Simulation summary

compound & symmetry & system & functional & Voronoi atomic spin population ρ [electrons] \\
\hline
ordered Hf$_{0.5}$Zr$_{0.5}$O$_{2}$ & Pc & Sc$_{\mathrm{Hf}}$-F$_{\mathrm{O}}$ complex, polar orthorhombic phase, Hf and Zr in alternate (001) planes, charge -1, spin 1/2, on the O site with 2 Hf and 1 Zr at a mean 2.11 Å, about C1 symmetry, nucleus: Hf with 7 O at 2.06 to 2.32 Å, 3.26 Å from the atom with the most spin & PBEsol on HSE06 geometries & 0.082 \\
4H-SiC & P6$_{3}$mc & substitutional vanadium on the Si site complexed with substitutional P on the Si site, 4H polytype, charge +1, spin 1/2, on the quasi-cubic site of Si and the quasi-cubic site of Si, about C1 symmetry, nucleus: V with 4 C at 1.95 to 2.00 Å, part of the defect and with the most spin & PBEsol on HSE06 geometries & 0.900 \\